Relaxed structures from a DFT study of these cases:
- MoO2Cl2 adsorbed on a full inhibitor layer of aniline (bound by aniline + OH* → C6H6N* + H2O; 3.3 per nm²) on hydroxylated hexagonal La2O3(0001), with 10.0 OH per nm²
- the reaction [C6H6N]* + MoO2Cl2 → Cl* + [C6H6N]MoO2Cl at a full inhibitor layer of aniline (bound by aniline + OH* → C6H6N* + H2O; 3.3 per nm²) on hydroxylated hexagonal La2O3(0001), with 10.0 OH per nm²
- the reaction MoO2Cl2 → MoO2Cl* + Cl* at a full inhibitor layer of aniline (bound by aniline + OH* → C6H6N* + H2O; 3.3 per nm²) on hydroxylated hexagonal La2O3(0001), with 10.0 OH per nm²
- MoO2Cl2 adsorbed on a full inhibitor layer of aniline (bound by aniline + OH* → C6H6N* + H2O; 3.3 per nm²), less one molecule per cell, on hydroxylated hexagonal La2O3(0001), with 10.0 OH per nm²
- the reaction [C6H6N]* + MoO2Cl2 → Cl* + [C6H6N]MoO2Cl at a full inhibitor layer of aniline (bound by aniline + OH* → C6H6N* + H2O; 3.3 per nm²), less one molecule per cell, on hydroxylated hexagonal La2O3(0001), with 10.0 OH per nm²
- the reaction MoO2Cl2 → MoO2Cl* + Cl* at a full inhibitor layer of aniline (bound by aniline + OH* → C6H6N* + H2O; 3.3 per nm²), less one molecule per cell, on hydroxylated hexagonal La2O3(0001), with 10.0 OH per nm²

They can include metastable forms and reference structures, such as a clean host or a free molecule. Learned potentials proposed many of the starting structures, and made any amorphous part.

A slab (C24Cl2H32La36MoN4O58), relaxed in r2SCAN+rVV10 with the first 45 atoms held:
157
Lattice="11.7859 0 0 -5.893 10.2069 0 0 0 32.5" pbc="T T F"
O 1.963 1.134 6
O 5.891 1.134 6
O 9.82 1.134 6
O -0.001 4.536 6
O 3.927 4.536 6
O 7.856 4.536 6
O -1.966 7.938 6
O 1.963 7.938 6
O 5.891 7.938 6
La -0.001 2.267 6.603
La 3.928 2.267 6.603
La 7.856 2.267 6.603
La -1.965 5.67 6.603
La 1.963 5.67 6.603
La 5.892 5.67 6.603
La -3.93 9.072 6.603
La -0.001 9.072 6.603
La 3.928 9.072 6.603
O 3.926 0 8.106
O 7.855 0 8.106
O 11.784 0 8.106
O 1.962 3.402 8.106
O 5.891 3.402 8.106
O 9.82 3.402 8.106
O -0.002 6.805 8.106
O 3.926 6.805 8.106
O 7.855 6.805 8.106
La 1.96 1.131 9.585
La 5.888 1.131 9.585
La 9.817 1.131 9.585
La -0.005 4.533 9.585
La 3.924 4.533 9.585
La 7.853 4.533 9.585
La -1.969 7.936 9.585
La 1.96 7.936 9.585
La 5.888 7.936 9.585
O -0.004 2.265 10.241
O 3.924 2.265 10.241
O 7.853 2.265 10.241
O -1.968 5.668 10.241
O 1.96 5.668 10.241
O 5.889 5.668 10.241
O -3.933 9.07 10.241
O -0.004 9.07 10.241
O 3.924 9.07 10.241
O 5.877 1.046 12.029
O 1.883 1.152 12.023
O 9.891 1.19 12.044
O 5.885 7.916 11.958
O 3.959 4.575 12.11
O 7.784 4.566 12.067
O -1.891 7.877 12.131
O 1.933 7.929 12.116
O 0.008 4.551 12.247
La 3.883 2.218 12.667
La 7.86 2.227 12.702
La -2.049 5.614 12.748
La 5.889 5.752 12.715
La -3.957 9.067 12.698
La 0.005 9.081 12.688
La 3.988 9.127 12.721
La 0.006 2.249 12.831
La 2.034 5.669 12.756
O 5.797 2.841 14.168
O 4.013 7.275 14.241
O 6.073 9.859 14.184
O 3.651 0.108 14.34
O 2.404 3.163 14.308
O 9.217 3.294 14.338
O -3.982 7.12 14.301
O 8.117 0.285 14.417
H 5.92 3.677 14.684
O -1.546 5.885 15.085
O 1.747 5.851 15.147
O 0.08 8.692 15.113
O 5.886 5.238 15.251
O -0.075 2.299 15.425
La 5.853 7.784 15.648
La 5.852 0.835 15.732
La 1.915 1.17 15.679
La 3.703 4.565 15.797
La 8.142 4.778 15.839
La -2.078 8.044 15.791
La 2.182 8.032 15.918
La 9.584 1.465 15.951
La 0.051 4.62 16.161
O 4.056 2.285 16.615
O 7.339 2.58 16.611
O -4.19 9.161 16.729
O 4.318 9.386 16.667
O 3.877 6.593 17.126
O -1.895 3.626 17.289
O -1.318 9.751 17.395
H 4.001 2.176 17.575
H 7.308 2.549 17.581
H 0.032 7.837 17.603
H 4.078 9.146 17.572
H 6.094 5.776 17.656
N -3.11 6.498 17.674
N 0.125 6.831 17.748
H -4.037 9.031 17.672
N 1.662 9.94 17.711
N 1.976 3.981 17.848
H 0.266 1.97 17.946
H 0.675 9.715 17.868
H -2.14 6.523 18.002
H 3.925 6.844 18.057
H 9.641 3.639 18.22
H -1.792 9.975 18.203
H 2.434 4.781 18.291
H 10.046 0.453 18.612
C 1.151 1.821 18.563
C 6.521 5.956 18.641
C 7.877 0.634 18.701
C 2.083 2.886 18.665
C 7.87 6.346 18.777
C 9.207 0.99 19.038
H -0.116 4.51 19.079
C 0.022 6.673 19.12
H 5.828 1.094 19.198
H -5.36 10.079 19.209
C 1.286 0.65 19.304
C 6.865 1.345 19.407
C 3.128 2.699 19.608
H 4.685 5.426 19.61
O 3.593 8.161 19.556
H 0.126 8.773 19.626
C -0.132 5.394 19.706
H 3.849 3.497 19.753
C 5.717 5.733 19.755
C 9.489 1.982 19.977
C 0.001 7.77 20.019
C -3.443 6.543 20.097
C 2.353 0.471 20.177
H -1.257 2.201 20.202
H -2.42 6.868 20.238
C 3.257 1.524 20.334
C 7.155 2.339 20.322
C 8.477 2.684 20.614
H -3.437 9.761 20.746
H 6.344 2.868 20.811
H 4.078 1.426 21.036
C 6.214 5.891 21.041
C -0.317 5.232 21.068
C 7.537 6.311 21.193
Mo 3.479 8.354 21.238
H 8.701 3.474 21.318
C -0.213 7.599 21.379
H -0.43 4.229 21.468
O 2.274 9.466 21.573
H 5.595 5.69 21.905
C -0.374 6.33 21.925
H -0.235 8.474 22.02
Cl 5.393 9.222 22.055
H 7.947 6.461 22.186
Cl 2.946 6.427 22.268
H -0.527 6.197 22.988

A slab (C24Cl2H32La36MoN4O58), relaxed in r2SCAN+rVV10 with the first 45 atoms held:
157
Lattice="11.7859 0 0 -5.893 10.2069 0 0 0 32.5" pbc="T T F"
O 1.963 1.134 6
O 5.891 1.134 6
O 9.82 1.134 6
O -0.001 4.536 6
O 3.927 4.536 6
O 7.856 4.536 6
O -1.966 7.938 6
O 1.963 7.938 6
O 5.891 7.938 6
La -0.001 2.267 6.603
La 3.928 2.267 6.603
La 7.856 2.267 6.603
La -1.965 5.67 6.603
La 1.963 5.67 6.603
La 5.892 5.67 6.603
La -3.93 9.072 6.603
La -0.001 9.072 6.603
La 3.928 9.072 6.603
O 3.926 0 8.106
O 7.855 0 8.106
O 11.784 0 8.106
O 1.962 3.402 8.106
O 5.891 3.402 8.106
O 9.82 3.402 8.106
O -0.002 6.805 8.106
O 3.926 6.805 8.106
O 7.855 6.805 8.106
La 1.96 1.131 9.585
La 5.888 1.131 9.585
La 9.817 1.131 9.585
La -0.005 4.533 9.585
La 3.924 4.533 9.585
La 7.853 4.533 9.585
La -1.969 7.936 9.585
La 1.96 7.936 9.585
La 5.888 7.936 9.585
O -0.004 2.265 10.241
O 3.924 2.265 10.241
O 7.853 2.265 10.241
O -1.968 5.668 10.241
O 1.96 5.668 10.241
O 5.889 5.668 10.241
O -3.933 9.07 10.241
O -0.004 9.07 10.241
O 3.924 9.07 10.241
O 5.899 7.906 11.948
O 5.881 1.048 12.031
O 1.883 1.164 12.028
O 9.891 1.171 12.025
O 3.968 4.577 12.084
O 7.801 4.573 12.101
O -1.913 7.894 12.122
O 1.907 7.917 12.142
O 0 4.547 12.233
La 3.884 2.229 12.668
La 7.879 2.218 12.678
La -2.029 5.63 12.744
La 2.025 5.647 12.738
La 5.88 5.754 12.712
La -3.979 9.093 12.727
La -0.015 9.084 12.682
La 4.002 9.112 12.705
La -0.002 2.24 12.856
O 5.86 2.874 14.133
O 5.932 9.864 14.131
O 4.012 7.181 14.219
O 2.449 3.234 14.297
O 9.369 3.222 14.251
O -4.007 7.191 14.331
O 3.639 0.2 14.368
O 8.118 0.193 14.397
H 5.879 3.677 14.703
O -1.644 5.877 15.126
O 1.611 5.926 15.121
O -0.021 8.712 15.121
O 5.883 5.265 15.304
O 0.049 2.308 15.473
La 5.834 0.852 15.718
La 3.648 4.714 15.744
La 5.867 7.779 15.671
La 2.153 8.126 15.737
La 2.083 1.272 15.816
La 8.113 4.708 15.752
La 9.712 1.433 15.853
La -2.107 8.029 15.917
La -0.009 4.631 16.196
O 7.444 2.47 16.517
O 4.183 2.503 16.6
O 4.26 9.378 16.608
O -4.268 9.225 16.751
O 3.691 6.713 17.14
O -1.931 3.533 17.238
O -1.576 10.018 17.315
H 7.428 2.47 17.487
H 4.012 9.077 17.488
H 4.135 2.365 17.558
N -3.428 6.345 17.658
H 0.207 7.737 17.692
H -4.13 9.198 17.707
N 1.96 4.106 17.778
N -0.319 6.871 17.807
N 1.502 9.78 17.758
H -2.447 6.441 17.945
H 0.5 9.629 17.909
H 0.365 2.002 18.032
H 5.833 5.669 17.98
H 3.83 6.84 18.082
H 9.584 3.424 18.156
H 2.405 4.941 18.166
H -1.692 9.992 18.272
C 7.761 0.531 18.679
C 1.257 1.959 18.657
C 2.128 3.075 18.665
C 7.579 6.664 18.746
H 9.884 0.061 18.8
C 6.224 6.277 18.792
H 5.759 1.285 18.996
C 0.063 6.362 19.03
C 9.1 0.751 19.086
C 6.806 1.426 19.244
H -1.6 5.003 19.204
H 1.759 7.667 19.336
H 0.733 0.059 19.516
C 1.439 0.886 19.528
C 3.192 3.035 19.6
C -0.653 5.303 19.634
H 3.867 3.887 19.651
C 1.214 6.814 19.735
C 9.449 1.791 19.942
H 4.383 6.248 19.902
C 5.414 6.592 19.877
C -3.71 7.371 19.867
H -2.663 7.663 19.872
C 7.165 2.471 20.08
O -0.664 9.24 20.133
H 10.491 1.895 20.228
C 2.491 0.877 20.433
C 8.499 2.682 20.429
C 3.357 1.971 20.467
H 6.395 3.135 20.46
C -0.175 4.655 20.763
C 1.683 6.145 20.861
C 5.918 7.295 20.966
C 7.262 7.665 20.95
H 2.624 0.051 21.118
H 8.775 3.498 21.085
H 4.167 1.984 21.186
H -0.748 3.839 21.188
C 1.014 5.04 21.373
H 2.579 6.507 21.354
Mo -0.13 9.139 21.729
H 5.289 7.526 21.816
H -4.102 8.184 21.804
Cl 2.103 9.359 21.987
H 1.388 4.516 22.243
O 5.1 0.25 22.536
Cl -1.053 7.346 22.71

A slab (C24H32La36N4O56), relaxed in r2SCAN+rVV10 with the first 45 atoms held:
152
Lattice="11.7859 0 0 -5.893 10.2069 0 0 0 30" pbc="T T F"
O 1.963 1.134 6
O 5.891 1.134 6
O 9.82 1.134 6
O -0.001 4.536 6
O 3.927 4.536 6
O 7.856 4.536 6
O -1.966 7.938 6
O 1.963 7.938 6
O 5.891 7.938 6
La -0.001 2.267 6.603
La 3.928 2.267 6.603
La 7.856 2.267 6.603
La -1.965 5.67 6.603
La 1.963 5.67 6.603
La 5.892 5.67 6.603
La -3.93 9.072 6.603
La -0.001 9.072 6.603
La 3.928 9.072 6.603
O 3.926 0 8.106
O 7.855 0 8.106
O 11.784 0 8.106
O 1.962 3.402 8.106
O 5.891 3.402 8.106
O 9.82 3.402 8.106
O -0.002 6.805 8.106
O 3.926 6.805 8.106
O 7.855 6.805 8.106
La 1.96 1.131 9.585
La 5.888 1.131 9.585
La 9.817 1.131 9.585
La -0.005 4.533 9.585
La 3.924 4.533 9.585
La 7.853 4.533 9.585
La -1.969 7.936 9.585
La 1.96 7.936 9.585
La 5.888 7.936 9.585
O -0.004 2.265 10.241
O 3.924 2.265 10.241
O 7.853 2.265 10.241
O -1.968 5.668 10.241
O 1.96 5.668 10.241
O 5.889 5.668 10.241
O -3.933 9.07 10.241
O -0.004 9.07 10.241
O 3.924 9.07 10.241
O 5.874 1.049 12.033
O 1.883 1.156 12.024
O 9.891 1.178 12.038
O 5.895 7.914 11.955
O 3.963 4.576 12.097
O 7.785 4.569 12.082
O -1.894 7.88 12.119
O 1.93 7.93 12.134
O -0.001 4.548 12.24
La 3.878 2.225 12.666
La 7.865 2.221 12.694
La -2.047 5.623 12.744
La 2.028 5.656 12.739
La 5.881 5.755 12.719
La -3.954 9.071 12.713
La -0.003 9.083 12.686
La 4.003 9.12 12.716
La 0.001 2.245 12.837
O 5.811 2.873 14.155
O 4.033 7.243 14.231
O 6.073 9.874 14.171
O 3.657 0.154 14.349
O 2.39 3.192 14.291
O 9.267 3.256 14.305
O -3.999 7.131 14.32
O 8.103 0.246 14.406
H 5.888 3.691 14.706
O -1.602 5.885 15.098
O 1.693 5.891 15.108
O 0.031 8.706 15.117
O 5.864 5.251 15.314
O -0.052 2.296 15.461
La 5.817 0.848 15.711
La 1.931 1.182 15.691
La 5.873 7.777 15.677
La 3.658 4.619 15.782
La 8.113 4.753 15.793
La 2.175 8.082 15.811
La 9.6 1.467 15.938
La -2.063 8.015 15.9
La 0.023 4.631 16.149
O 4.043 2.337 16.604
O 7.34 2.542 16.594
O 4.336 9.407 16.592
O -4.167 9.177 16.765
O 3.774 6.666 17.121
O -1.928 3.612 17.263
O -1.281 9.817 17.419
H 3.997 9.196 17.47
H 4.016 2.256 17.568
H 7.329 2.511 17.564
H 0.042 7.839 17.584
N -3.271 6.369 17.717
N -0.046 6.83 17.702
H -4.109 9.086 17.725
N 1.954 4.126 17.813
N 1.759 9.856 17.752
H 0.754 9.689 17.869
H 0.458 1.952 18.035
H 5.905 6.056 17.959
H -2.292 6.313 18.015
H 3.812 6.827 18.068
H 9.563 3.63 18.181
H 2.315 4.991 18.219
H -1.748 10.045 18.231
C 1.365 1.927 18.641
C 7.978 0.58 18.714
C 2.172 3.092 18.685
H 10.134 0.245 18.762
C 6.362 6.587 18.792
C 7.763 6.751 18.805
H -0.489 4.528 19.01
C 9.314 0.872 19.094
H 5.938 1.158 19.133
C -0.009 6.64 19.08
C 6.981 1.379 19.345
C 1.637 0.819 19.44
H -4.92 10.164 19.413
C 3.233 3.083 19.625
H 0.473 8.676 19.609
H 3.85 3.974 19.72
C -0.268 5.375 19.651
H 4.497 6.808 19.858
C 5.572 6.978 19.869
C 9.619 1.926 19.952
C -3.461 7.317 19.973
H -2.382 7.432 20.035
C 0.265 7.685 19.992
H -1.126 2.104 20.204
C 7.299 2.437 20.18
C 2.721 0.816 20.309
C 3.498 1.972 20.408
C 8.628 2.746 20.477
H 6.5 3.037 20.603
H -2.96 10.157 20.922
C -0.24 5.172 21.023
C 6.142 7.542 21.004
C -4.258 7.688 21.044
H 4.323 2.002 21.112
H 8.874 3.582 21.119
H -0.432 4.177 21.412
C 0.282 7.476 21.363
H 5.525 7.836 21.843
C 0.032 6.216 21.899
H -3.787 8.095 21.933
H 0.5 8.313 22.018
H 0.051 6.053 22.969

A slab (C24H32La36N4O56), relaxed in r2SCAN+rVV10 with the first 45 atoms held:
152
Lattice="11.7859 0 0 -5.893 10.2069 0 0 0 30" pbc="T T F"
O 1.963 1.134 6
O 5.891 1.134 6
O 9.82 1.134 6
O -0.001 4.536 6
O 3.927 4.536 6
O 7.856 4.536 6
O -1.966 7.938 6
O 1.963 7.938 6
O 5.891 7.938 6
La -0.001 2.267 6.603
La 3.928 2.267 6.603
La 7.856 2.267 6.603
La -1.965 5.67 6.603
La 1.963 5.67 6.603
La 5.892 5.67 6.603
La -3.93 9.072 6.603
La -0.001 9.072 6.603
La 3.928 9.072 6.603
O 3.926 0 8.106
O 7.855 0 8.106
O 11.784 0 8.106
O 1.962 3.402 8.106
O 5.891 3.402 8.106
O 9.82 3.402 8.106
O -0.002 6.805 8.106
O 3.926 6.805 8.106
O 7.855 6.805 8.106
La 1.96 1.131 9.585
La 5.888 1.131 9.585
La 9.817 1.131 9.585
La -0.005 4.533 9.585
La 3.924 4.533 9.585
La 7.853 4.533 9.585
La -1.969 7.936 9.585
La 1.96 7.936 9.585
La 5.888 7.936 9.585
O -0.004 2.265 10.241
O 3.924 2.265 10.241
O 7.853 2.265 10.241
O -1.968 5.668 10.241
O 1.96 5.668 10.241
O 5.889 5.668 10.241
O -3.933 9.07 10.241
O -0.004 9.07 10.241
O 3.924 9.07 10.241
O 5.897 7.92 11.941
O 5.882 1.042 12.018
O 1.917 1.188 12.04
O 9.866 1.174 12
O 3.982 4.575 12.07
O 7.781 4.556 12.107
O -1.93 7.895 12.142
O 1.9 7.897 12.17
O 0.018 4.563 12.283
La 3.925 2.244 12.688
La 7.863 2.205 12.668
La -2.046 5.62 12.721
La 5.878 5.779 12.731
La -4.003 9.108 12.735
La -0.024 9.077 12.693
La 4.002 9.114 12.702
La -0.015 2.209 12.81
La 2.061 5.635 12.785
O 5.873 9.995 14.054
O 5.933 2.779 14.226
O 9.353 3.194 14.251
O -4.098 7.19 14.302
O 4.046 7.229 14.258
O 3.661 0.199 14.363
O 8.153 0.154 14.41
O 2.609 3.282 14.404
H 5.817 3.641 14.7
O -1.756 5.839 15.083
O -0.03 8.674 15.129
O 1.661 5.934 15.191
O 5.82 5.19 15.274
O 0.095 2.349 15.365
La 8.06 4.59 15.747
La 2.203 8.149 15.732
La 5.849 0.808 15.819
La 2.125 1.301 15.776
La 9.8 1.39 15.759
La 5.865 7.703 15.764
La -2.128 7.991 15.87
La 3.649 4.704 15.994
La -0.048 4.632 16.09
O 7.509 2.337 16.647
O -4.276 9.245 16.647
O 4.314 9.419 16.712
O 4.168 2.466 16.778
O -1.909 3.516 17.212
O 3.706 6.8 17.217
O -1.701 9.974 17.313
H 0.175 7.374 17.499
H 0.242 1.832 17.585
H 7.748 2.242 17.582
N 7.808 6.349 17.578
H 4.075 9.081 17.583
H -4.118 9.365 17.591
H 4.114 2.246 17.716
N -0.615 6.758 17.693
N 1.35 9.64 17.731
N 1.711 4.016 17.918
H 6.345 4.112 17.928
H 0.428 9.222 17.878
H -3.342 7.019 18.011
H -1.989 3.53 18.172
H 3.852 6.776 18.171
H -1.729 10.06 18.269
H 9.55 0.661 18.416
H 2.052 4.835 18.428
C 0.835 1.822 18.495
C 6.044 4.966 18.53
C 6.777 6.177 18.479
C 7.473 0.216 18.843
C 1.566 2.993 18.823
C -0.491 6.42 19.033
C 8.705 0.882 19.058
H -2.36 5.352 19.128
H -5.777 10.102 19.071
C 0.726 0.743 19.367
C 4.986 4.802 19.408
C 6.391 7.187 19.389
H 1.386 7.437 19.353
H 6.976 8.101 19.427
H 4.481 3.842 19.451
C -1.472 5.639 19.681
C 6.477 0.451 19.824
C 0.62 6.815 19.813
H -0.344 10.096 19.768
C 8.895 1.766 20.115
C 2.114 3.015 20.13
H 9.866 2.239 20.237
C 5.314 7.022 20.249
C 4.588 5.833 20.258
H 2.588 3.925 20.474
C 1.342 0.766 20.61
C 6.669 1.34 20.868
H 3.756 5.704 20.939
H 5.044 7.826 20.925
C 2.014 1.932 20.985
C 7.872 2.028 21.017
C -1.337 5.272 21.013
C 0.738 6.449 21.145
H -4.632 10.135 21.291
H -2.119 4.677 21.473
H 5.868 1.491 21.584
H 1.598 6.791 21.712
H 8.015 2.722 21.835
C -0.233 5.664 21.761
H 2.454 2.003 21.974
H -0.136 5.377 22.801

A slab (C24Cl2H32La36MoN4O58), relaxed in r2SCAN+rVV10 with the first 45 atoms held:
157
Lattice="11.7859 0 0 -5.893 10.2069 0 0 0 32.5" pbc="T T F"
O 1.963 1.134 6
O 5.891 1.134 6
O 9.82 1.134 6
O -0.001 4.536 6
O 3.927 4.536 6
O 7.856 4.536 6
O -1.966 7.938 6
O 1.963 7.938 6
O 5.891 7.938 6
La -0.001 2.267 6.603
La 3.928 2.267 6.603
La 7.856 2.267 6.603
La -1.965 5.67 6.603
La 1.963 5.67 6.603
La 5.892 5.67 6.603
La -3.93 9.072 6.603
La -0.001 9.072 6.603
La 3.928 9.072 6.603
O 3.926 0 8.106
O 7.855 0 8.106
O 11.784 0 8.106
O 1.962 3.402 8.106
O 5.891 3.402 8.106
O 9.82 3.402 8.106
O -0.002 6.805 8.106
O 3.926 6.805 8.106
O 7.855 6.805 8.106
La 1.96 1.131 9.585
La 5.888 1.131 9.585
La 9.817 1.131 9.585
La -0.005 4.533 9.585
La 3.924 4.533 9.585
La 7.853 4.533 9.585
La -1.969 7.936 9.585
La 1.96 7.936 9.585
La 5.888 7.936 9.585
O -0.004 2.265 10.241
O 3.924 2.265 10.241
O 7.853 2.265 10.241
O -1.968 5.668 10.241
O 1.96 5.668 10.241
O 5.889 5.668 10.241
O -3.933 9.07 10.241
O -0.004 9.07 10.241
O 3.924 9.07 10.241
O 5.884 1.053 11.999
O 1.892 1.185 11.993
O 9.868 1.2 12.034
O 5.903 7.929 11.968
O 7.785 4.535 12.067
O -0.026 4.531 12.165
O 3.978 4.588 12.218
O -1.856 7.84 12.18
O 1.93 7.923 12.195
La 3.884 2.17 12.724
La 7.838 2.202 12.729
La 1.961 5.63 12.715
La 5.928 5.781 12.714
La -3.908 9.125 12.7
La -0.019 9.116 12.706
La 4.004 9.148 12.711
La 0.01 2.235 12.822
La -2.047 5.569 12.764
O -5.706 9.926 14.13
O 3.61 0.122 14.276
O 5.738 2.616 14.338
O -3.97 7.211 14.298
O 8.468 0.059 14.446
O 2.456 3.204 14.378
O 8.996 3.267 14.419
O 4.076 7.302 14.448
H 5.978 3.461 14.771
O 1.591 5.947 15.031
O -1.586 5.773 15.125
O -0.176 2.553 15.245
O 5.91 5.204 15.166
O 0.035 8.855 15.151
La 3.738 4.666 15.582
La 5.968 8.032 15.618
La -2.025 7.978 15.705
La 2.157 8.134 15.698
La 1.781 1.341 15.889
La 8.091 4.824 15.93
La 9.651 1.545 15.976
La 5.634 0.875 16.154
La 0.07 4.693 16.422
O 7.262 2.61 16.658
O 3.971 2.596 16.844
O 5.767 10.197 16.844
O -2.517 9.934 17.082
O -1.973 3.716 17.32
O 1.832 9.991 17.317
N -4.056 7.135 17.397
O 4.157 8.047 17.477
H 7.483 2.56 17.607
H 0.307 7.623 17.596
N -0.546 7.066 17.664
H -3.534 7.958 17.71
H 3.892 2.502 17.805
H 6.193 4.903 17.847
H 5.809 10.093 17.804
Cl 2.496 5.731 17.928
H 3.965 7.194 17.914
N 1.273 2.709 17.976
H -2.571 10.043 18.044
H 2.117 3.267 18.081
H 3.999 8.702 18.238
H 9.747 3.488 18.26
C 6.88 6.884 18.478
C 6.126 5.701 18.586
H -0.34 9.438 18.558
N 5.752 0.201 18.815
H -2.558 5.774 18.822
H 11.025 1.178 18.886
O 8.368 1.936 18.973
C -0.699 6.827 19.035
Mo 7.894 0.289 19.12
C 0.659 2.769 19.234
H -4.495 8.765 19.444
O 3.433 9.531 19.363
C -1.831 6.153 19.526
C 6.715 7.844 19.498
C -0.382 1.9 19.599
H 4.673 4.595 19.7
C 5.253 5.507 19.656
H 1.16 7.738 19.653
C 4.793 0.597 19.755
H 5.559 2.598 19.867
H 1.868 4.387 19.988
C 0.231 7.281 19.991
H -2.02 8.864 19.95
C 4.786 1.92 20.217
C 1.073 3.692 20.22
C -2.051 9.906 20.256
C 5.834 7.651 20.544
C 5.088 6.476 20.633
C -0.931 1.911 20.875
C -2.063 6.025 20.887
H 10.074 1.201 21.12
C 2.927 0.115 21.218
C 3.873 2.318 21.181
H -2.961 5.516 21.221
C -0.009 7.161 21.35
H 5.711 8.431 21.286
Cl 7.319 0.192 21.385
H 4.386 6.327 21.443
C 0.508 3.714 21.482
H 3.893 3.336 21.552
H -3.678 9.607 21.616
C 2.941 1.418 21.69
C -0.494 2.816 21.832
C -1.167 6.547 21.813
H 0.715 7.564 22.048
H 0.863 4.441 22.204
H 2.224 1.737 22.433
H -0.932 2.827 22.822
H -1.357 6.459 22.875

A slab (C24H32La36N4O56), relaxed in r2SCAN+rVV10 with the first 45 atoms held:
152
Lattice="11.7859 0 0 -5.893 10.2069 0 0 0 30" pbc="T T F"
O 1.963 1.134 6
O 5.891 1.134 6
O 9.82 1.134 6
O -0.001 4.536 6
O 3.927 4.536 6
O 7.856 4.536 6
O -1.966 7.938 6
O 1.963 7.938 6
O 5.891 7.938 6
La -0.001 2.267 6.603
La 3.928 2.267 6.603
La 7.856 2.267 6.603
La -1.965 5.67 6.603
La 1.963 5.67 6.603
La 5.892 5.67 6.603
La -3.93 9.072 6.603
La -0.001 9.072 6.603
La 3.928 9.072 6.603
O 3.926 0 8.106
O 7.855 0 8.106
O 11.784 0 8.106
O 1.962 3.402 8.106
O 5.891 3.402 8.106
O 9.82 3.402 8.106
O -0.002 6.805 8.106
O 3.926 6.805 8.106
O 7.855 6.805 8.106
La 1.96 1.131 9.585
La 5.888 1.131 9.585
La 9.817 1.131 9.585
La -0.005 4.533 9.585
La 3.924 4.533 9.585
La 7.853 4.533 9.585
La -1.969 7.936 9.585
La 1.96 7.936 9.585
La 5.888 7.936 9.585
O -0.004 2.265 10.241
O 3.924 2.265 10.241
O 7.853 2.265 10.241
O -1.968 5.668 10.241
O 1.96 5.668 10.241
O 5.889 5.668 10.241
O -3.933 9.07 10.241
O -0.004 9.07 10.241
O 3.924 9.07 10.241
O 5.9 7.923 11.948
O 5.892 1.036 12.013
O 1.912 1.178 12.027
O 9.869 1.186 12.021
O 3.981 4.575 12.079
O 7.79 4.559 12.081
O -1.927 7.894 12.144
O 1.896 7.896 12.152
O -0.007 4.565 12.303
La 3.923 2.228 12.678
La 7.859 2.222 12.674
La 5.887 5.773 12.714
La -3.992 9.109 12.745
La -0.021 9.075 12.694
La 3.993 9.114 12.698
La 0.01 2.209 12.81
La -2.068 5.627 12.766
La 2.046 5.639 12.76
O 5.841 9.98 14.064
O 5.901 2.749 14.205
O 4.02 7.168 14.243
O 9.266 3.242 14.319
O 2.551 3.276 14.337
O -4.054 7.24 14.327
O 8.166 0.113 14.398
O 3.651 0.225 14.376
H 5.884 3.628 14.663
O -0.033 8.666 15.136
O 5.893 5.165 15.197
O -1.787 5.838 15.157
O 1.65 5.935 15.187
O 0.085 2.351 15.369
La 9.802 1.383 15.734
La 5.865 7.748 15.717
La 2.201 8.135 15.742
La 5.86 0.813 15.817
La 2.142 1.351 15.812
La 3.686 4.722 15.822
La 8.068 4.619 15.904
La -2.108 8.013 15.935
La -0.04 4.622 16.099
O 7.563 2.282 16.646
O -4.254 9.274 16.642
O 4.249 2.532 16.708
O 4.279 9.406 16.729
O 3.82 6.698 17.219
O -1.876 3.486 17.284
O -1.689 10.042 17.339
H 6.061 4.18 17.546
H 0.249 7.405 17.516
H 7.717 2.24 17.601
N 7.35 6.565 17.618
H 4.06 9.172 17.638
H -4.144 9.464 17.582
H 4.142 2.372 17.657
N -0.549 6.798 17.697
N 1.316 9.63 17.703
N 1.761 3.887 17.796
H 0.396 9.202 17.837
H 0.116 1.81 17.922
H -4.025 7.411 18.005
H -1.881 3.528 18.247
H 2.229 4.69 18.227
H 4.01 6.708 18.162
H -1.748 10.164 18.292
H 9.431 0.839 18.364
C 6.364 4.529 18.529
C 0.97 1.732 18.59
C 1.854 2.837 18.675
C 6.957 5.8 18.701
C 1.631 10.178 18.931
C -0.359 6.315 18.981
H -2.315 5.437 19.114
C 8.704 0.715 19.158
H 1.61 7.146 19.269
H -5.514 10.023 19.343
C 1.11 0.618 19.416
H 5.75 2.684 19.434
C 6.135 3.684 19.612
C -1.361 5.553 19.613
C 2.856 2.755 19.674
C 0.833 6.524 19.71
H 3.52 3.603 19.809
H -0.119 9.419 19.937
C 7.166 6.217 20.036
C 0.778 10.023 20.051
H 7.608 7.195 20.208
C 2.141 0.54 20.344
C 9.01 1.258 20.402
C 3.002 1.634 20.471
H 9.936 1.812 20.52
C 6.381 4.105 20.91
C -1.161 4.991 20.867
C 1.023 5.964 20.963
H -3.645 9.88 20.984
C 6.87 5.397 21.108
H 3.795 1.614 21.211
C 6.985 0.35 21.289
H -1.966 4.417 21.316
C 8.155 1.085 21.481
H 1.954 6.15 21.49
C 0.036 5.177 21.552
H 6.2 3.444 21.747
H 6.313 0.174 22.122
H 7.052 5.757 22.114
H 8.396 1.501 22.45
H 0.191 4.734 22.527
